Computed values

PBEsol run on VFe2Si (Fm-3m) finished: density = 7.369 g/cm³, mean distance to the nearest neighbour = 2.408 Å, lattice constant a = 5.560 Å, mean distance from the V site to its 8 nearest neighbours = 2.408 Å; vs measured: a = 5.67 Å (L2_1)
LDA run on Ta₃B₂Si (P-3m1, trigonal) finished: density = 12.39 g/cm³, mean distance to the nearest neighbour = 2.301 Å, lattice constant a = 3.244 Å, lattice constant c = 8.714 Å, mean distance from the B site to its 6 nearest neighbours = 2.257 Å
PBEsol run on Al₂Sc₅N₇ (I-4m2, tetragonal) finished: density = 3.410 g/cm³, mean distance to the nearest neighbour = 2.024 Å, lattice constant a = 3.329 Å, lattice constant c = 33.12 Å, mean distance from the Al site to its 4 nearest neighbours = 1.945 Å
r2SCAN run on GeBi₂Te₄ (I-4m2, tetragonal) finished: density = 7.065 g/cm³, mean distance to the nearest neighbour = 3.046 Å, lattice constant a = 6.205 Å, lattice constant c = 12.22 Å, mean distance from the Bi site to its 6 nearest neighbours = 3.114 Å; vs measured: GeBi2Te4 (trigonal, R-3m): density = 7.512 g/cm³ (X-ray density)
PBE+D3(BJ) run on TiPtSSe₃ (P3m1, trigonal) finished: density = 7.046 g/cm³, mean distance to the nearest neighbour = 2.495 Å, lattice constant a = 3.603 Å, lattice constant c = 10.73 Å, mean distance from the Ti site to its 6 nearest neighbours = 2.520 Å
PBE run on CdZnH4 (Cmmm) finished: density = 4.864 g/cm³, mean distance to the nearest neighbour = 1.870 Å, lattice constant a = 6.473 Å, lattice constant b = 6.489 Å, lattice constant c = 2.955 Å, mean distance from the Cd site to its 6 nearest neighbours = 2.056 Å
PBEsol run on Ba₂SnTiO₆ (Fm-3m, cubic), -2% uniaxial deformation along [001] finished: density = 6.737 g/cm³, mean distance to the nearest neighbour = 2.150 Å, shortest distance from Sn to its first shell of neighbours = 2.042 Å, longest distance from Sn to its first shell of neighbours = 2.092 Å, mean transverse strain = 0.538 %
r2SCAN run on LaSc2AlN4 (I-4m2) finished: density = 5.047 g/cm³, mean distance to the nearest neighbour = 2.165 Å, lattice constant a = 4.715 Å, lattice constant c = 9.231 Å, mean distance from the La site to its 6 nearest neighbours = 2.403 Å
rev-vdW-DF2 run on WS2 (Pa-3), at 3 GPa finished: density = 8.183 g/cm³, mean distance to the nearest neighbour = 2.407 Å, shortest distance from W to another atom = 2.407 Å; vs measured: WS2 (tungstenite, hexagonal, P63/mmc) at ambient pressure: density = 7.5 g/cm³ (283 K)
PBEsol run on Mo3Fe3Sn2 (R-3m) finished: density = 9.842 g/cm³, mean distance to the nearest neighbour = 2.589 Å, lattice constant a = 4.364 Å, lattice constant c = 21.26 Å, mean distance from the Sn site to its 14 nearest neighbours = 2.855 Å
PBEsol run on La2ScYO6 (P21/c) finished: density = 6.020 g/cm³, mean distance to the nearest neighbour = 2.170 Å, lattice constant a = 5.736 Å, lattice constant b = 5.917 Å, lattice constant c = 10.02 Å, β of the conventional cell = 124.6 °
r2SCAN run on HfTi₂TaO₈ (Imm2, orthorhombic) finished: density = 7.085 g/cm³, mean distance to the nearest neighbour = 1.982 Å, lattice constant a = 6.629 Å, lattice constant b = 6.704 Å, lattice constant c = 6.151 Å, mean distance from the Ta site to its 6 nearest neighbours = 1.993 Å
PBEsol run on KCoSe₂ (C2/c, monoclinic) (remark: not the ground state) finished: density = 4.448 g/cm³, mean distance to the nearest neighbour = 2.518 Å, lattice constant a = 6.964 Å, lattice constant b = 11.08 Å, lattice constant c = 5.384 Å, β of the conventional cell = 113.0 °
PBE run on InGaAl2Sb4 (Pm) finished: density = 4.763 g/cm³, mean distance to the nearest neighbour = 2.712 Å, lattice constant a = 7.344 Å, lattice constant b = 4.462 Å, lattice constant c = 7.720 Å, β of the conventional cell = 90.04 °
PBEsol run on rhombohedral BiAlO₃, P1 before optimization finished: density = 8.573 g/cm³, mean distance to the nearest neighbour = 1.974 Å, lattice constant a = 5.363 Å, lattice constant c = 13.25 Å, shortest distance from Bi to another atom = 2.342 Å; vs measured: density = 8.201 g/cm³ (perovskite, from unit-cell volume), a = 5.375, c = 13.393 Å (trigonal)
PBEsol run on Sm₂CuS₄ (I4/mmm, tetragonal) finished: density = 5.823 g/cm³, mean distance to the nearest neighbour = 2.459 Å, lattice constant a = 4.384 Å, lattice constant c = 14.61 Å, mean distance from the Sm site to its 9 nearest neighbours = 3.022 Å
r2SCAN run on AgHgAsTe₃ (Cc, monoclinic) finished: density = 6.894 g/cm³, mean distance to the nearest neighbour = 2.681 Å, lattice constant a = 7.552 Å, lattice constant b = 12.66 Å, lattice constant c = 8.521 Å, β of the conventional cell = 115.0 °
LDA run on Li2PCl5 (I4/m) finished: density = 2.408 g/cm³, mean distance to the nearest neighbour = 2.317 Å, lattice constant a = 7.775 Å, lattice constant c = 5.066 Å, mean distance from the P site to its 6 nearest neighbours = 2.420 Å
PBE run on Ba3ZrHf2O9 (Cmmm) finished: density = 7.434 g/cm³, mean distance to the nearest neighbour = 2.274 Å, lattice constant a = 5.958 Å, lattice constant b = 17.87 Å, lattice constant c = 4.212 Å, mean distance from the Hf site to its 6 nearest neighbours = 2.102 Å
PBE run on pentaniobium trisilicide (I4/mcm, tetragonal) finished: density = 7.031 g/cm³, mean distance to the nearest neighbour = 2.573 Å, lattice constant a = 6.597 Å, lattice constant c = 11.91 Å, mean distance from the Nb site to its first shell of neighbours = 2.876 Å; vs measured: density = 7.13 g/cm³ (α, X-ray), a = 6.57, c = 11.884 Å (α, tetragonal, Cr5B3 type)
PBEsol run on K₄Au₆S₅ (P31m, trigonal) finished: density = 6.032 g/cm³, mean distance to the nearest neighbour = 2.559 Å, lattice constant a = 9.754 Å, lattice constant c = 5.007 Å, mean distance from the K site to its first shell of neighbours = 3.622 Å
PBE run on TiVC2 (Imma) finished: density = 5.320 g/cm³, mean distance to the nearest neighbour = 2.112 Å, lattice constant a = 6.004 Å, lattice constant b = 8.501 Å, lattice constant c = 6.009 Å
PBE run on KScTi₂O₆ (P4/mmm, tetragonal) finished: density = 3.960 g/cm³, mean distance to the nearest neighbour = 2.075 Å, lattice constant a = 3.880 Å, lattice constant c = 7.683 Å, mean distance from the Sc site to its 12 nearest neighbours = 2.603 Å
rev-vdW-DF2 run on GaB₃N₂Sb₂ (P3m1, trigonal) finished: density = 6.114 g/cm³, mean distance to the nearest neighbour = 1.962 Å, lattice constant a = 3.019 Å, lattice constant c = 12.86 Å, mean distance from the Sb site to its 3 nearest neighbours = 2.903 Å
PBE run on HfSiCSn (P3m1, trigonal) (remark: doubtful: the cell's symmetry or starting geometry may have kept it from a lower structure) finished: density = 7.372 g/cm³, mean distance to the nearest neighbour = 2.140 Å, lattice constant a = 3.346 Å, lattice constant c = 7.837 Å, mean distance from the Hf site to its 3 nearest neighbours = 2.812 Å
PBE run on As2S2Te (I41md) finished: density = 3.740 g/cm³, mean distance to the nearest neighbour = 2.318 Å, lattice constant a = 8.171 Å, lattice constant c = 9.086 Å, mean distance from the As site to its 4 nearest neighbours = 2.604 Å
PBEsol run on NaTl-type lithium aluminide finished: density = 1.793 g/cm³, mean distance to the nearest neighbour = 2.733 Å, lattice constant a = 6.311 Å, mean distance from the Al site to its 8 nearest neighbours = 2.733 Å; vs measured: density = 1.725 g/cm³ (δ, cubic), a = 6.38 Å (δ, precipitate in Al-Li alloys)
r2SCAN run on alpha-magnesium antimonide finished: density = 4.014 g/cm³, mean distance to the nearest neighbour = 2.879 Å, lattice constant a = 4.568 Å, lattice constant c = 7.244 Å, mean distance from the Sb site to its 7 nearest neighbours = 2.962 Å; vs measured: density = 4.088 g/cm³ (α), a = 4.58, c = 7.24 Å (La2O3 type)
PBE run on manganese disilicide (I4/mcm, tetragonal) finished: density = 4.903 g/cm³, mean distance to the nearest neighbour = 2.411 Å, lattice constant a = 5.683 Å, lattice constant c = 4.660 Å, mean distance from the Si site to its 15 nearest neighbours = 2.779 Å; vs measured: MnSi2 (phase not stated): density = 5.24 g/cm³ (286 K)
PBE run on B2 cobalt aluminide (Pm-3m, cubic) finished: density = 6.169 g/cm³, mean distance to the nearest neighbour = 2.467 Å, lattice constant a = 2.849 Å, mean distance from the Co site to its 8 nearest neighbours = 2.467 Å; vs measured: density = 6.14 g/cm³ (B2, from lattice parameters), a = 2.864 Å (β, CsCl type)
PBEsol run on Pt₂PbSi (Pmc2₁, orthorhombic) finished: density = 13.39 g/cm³, mean distance to the nearest neighbour = 2.482 Å, lattice constant a = 3.812 Å, lattice constant b = 7.788 Å, lattice constant c = 5.223 Å, mean distance from the Pb site to its 8 nearest neighbours = 3.028 Å
PBE run on AlNi (R-3m, rhombohedral) finished: density = 5.644 g/cm³, mean distance to the nearest neighbour = 2.509 Å, lattice constant a = 2.730 Å, lattice constant c = 11.71 Å, mean distance from the Ni site to its 12 nearest neighbours = 2.620 Å; vs measured: AlNi (Pm-3m): density = 5.9 g/cm³ (298 K)